the reaction Al(hfac)(CH3)* → Al(hfac)* + CH3* on Rh(100) (hfac: hexafluoroacetylacetonate) was studied in optB88-vdW//rev-vdW-DF2 (remark: the same calculation in rev-vdW-DF2 missed its lab check), where its activation barrier from the adsorbed reactant equals 0.81 eV.